Compound  Case  Theory  Remark  Result
amorphous oxide of In and Zn in the atomic ratio 1:3  Zn atom (bonded to 5 O; 2.46 Å from the defect) at interstitial H (charge -1; as a hydroxyl; nearest metals Zn at 2.3 Å, Zn at 2.4 Å, Zn at 2.5 Å, Zn at 2.5 Å and Zn at 2.5 Å)  LAK on r²SCAN geometries  such values missed their lab check; a learned potential made the glass; it may ionize in a larger cell; metals trap two of the electrons, and in HSE06 such forms are almost never as stable as charge +1  ⁶⁷Zn quadrupole coupling constant (C_Q) 13.5 MHz
amorphous oxide of Ga and Zn in the atomic ratio 1:2  Zn atom (bonded to 4 O at 1.89 to 2.03 Å), pristine structure from quench run 4  LAK on r²SCAN geometries  such values missed their lab check; a learned potential made the glass  ⁶⁷Zn quadrupole coupling constant (C_Q) -22.3 MHz
amorphous oxide of In and Zn in the atomic ratio 1:5  Zn atom (neighbours O at 1.86, 1.87 and 1.92 Å; nearest metal Zn at 2.75 Å; 2.21 Å from the defect) at an O vacancy (charge +2; the missing O was bonded to 4 Zn; nearest metals Zn at 2.2 Å, Zn at 2.2 Å, Zn at 2.3 Å, Zn at 2.6 Å and In at 2.9 Å)  LAK on r²SCAN geometries  such values missed their lab check; a learned potential made the glass  ⁶⁷Zn quadrupole coupling constant (C_Q) 53.5 MHz; electric-field-gradient (EFG) asymmetry η 0.36
amorphous oxide of In and Zn in the atomic ratio 2:1  Zn atom (bonded to 4 O at 1.93 to 2.08 Å), pristine structure from quench run 6  LAK on r²SCAN geometries  such values missed their lab check; a learned potential made the glass  ⁶⁷Zn quadrupole coupling constant (C_Q) -22.4 MHz
amorphous oxide of In and Zn in the atomic ratio 1:2  Zn atom (bonded to 4 O at 1.92 to 2.12 Å), pristine structure from quench run 4  LAK on r²SCAN geometries  such values missed their lab check; a learned potential made the glass  ⁶⁷Zn quadrupole coupling constant (C_Q) -25.0 MHz
amorphous oxide of Ga and Zn in the atomic ratio 1:5  Zn atom (bonded to 3 O; to 4 O without the defect; 2.71 Å from the defect) at an O vacancy (charge +2; the missing O was bonded to 1 Ga and 3 Zn; nearest metals Ga at 2.0 Å, Zn at 2.1 Å, Zn at 2.6 Å, Zn at 2.7 Å and Ga at 3.2 Å)  HSE06 on r²SCAN geometries  such values missed their lab check; a learned potential made the glass  ⁶⁷Zn quadrupole coupling constant (C_Q) 46.7 MHz
amorphous oxide of Ga and Zn in the atomic ratio 1:1  Zn atom (bonded to 4 O; 3.50 Å from the defect) at interstitial H (charge +1; as a hydroxyl; nearest metals Zn at 2.4 Å, Zn at 2.4 Å, Zn at 2.4 Å, Zn at 2.7 Å and Ga at 2.7 Å)  HSE06 on r²SCAN geometries  such values missed their lab check; a learned potential made the glass; the sign means little, as η is near 1  ⁶⁷Zn quadrupole coupling constant (C_Q) -15.4 MHz
amorphous mixed oxide of indium, gallium and zinc in the atomic proportions 2:1:3  Zn atom (bonded to 4 O; to 5 O without the defect; 3.76 Å from the defect) at an O vacancy holding one H (charge -1; as H on metal; the missing O was bonded to 2 In and 2 Zn; nearest metals Zn at 1.7 Å, In at 1.8 Å, Zn at 2.0 Å, In at 2.4 Å and In at 3.5 Å)  DFT (r2SCAN)  such values missed their lab check; a learned potential made the glass; it may ionize in a larger cell; metals trap two of the electrons, and in HSE06 such forms are almost never as stable as charge +1  ⁶⁷Zn quadrupole coupling constant (C_Q) 14.8 MHz; electric-field-gradient (EFG) asymmetry η 0.65
amorphous mixed oxide of indium, gallium and zinc in the atomic proportions 1:1:4  Zn atom (bonded to 4 O at 1.90 to 2.02 Å), pristine structure from quench run 5  LAK on r²SCAN geometries  such values missed their lab check; a learned potential made the glass  ⁶⁷Zn quadrupole coupling constant (C_Q) 17.9 MHz
amorphous mixed oxide of indium, gallium and zinc in the atomic proportions 1:3:2  Zn atom (bonded to 4 O; 3.92 Å from the defect) (the higher in coupling of 2 such) at an O vacancy holding one H (charge +1; as H on metal; the missing O was bonded to 1 Ga and 3 Zn; nearest metals Zn at 1.9 Å, Zn at 1.9 Å, Ga at 2.4 Å, Zn at 3.0 Å and Ga at 3.4 Å)  LAK on r²SCAN geometries  such values missed their lab check; a learned potential made the glass  ⁶⁷Zn quadrupole coupling constant (C_Q) -12.8 MHz
amorphous mixed oxide of indium, gallium and zinc in the atomic proportions 1:3:6  Zn atom (bonded to 4 O; to 5 O without the defect; 2.54 Å from the defect) at an O vacancy (charge 0; the missing O was bonded to 1 Ga and 3 Zn; nearest metals Ga at 1.4 Å, Zn at 1.7 Å, Zn at 1.8 Å, Zn at 2.5 Å and Zn at 3.5 Å)  LAK on r²SCAN geometries  such values missed their lab check; a learned potential made the glass  ⁶⁷Zn quadrupole coupling constant (C_Q) 14.2 MHz